{"formula": "ScZr2N3", "sg": "Immm", "xc": "r2SCAN+rVV10", "net magnetic moment [μB per atom]": 0.00}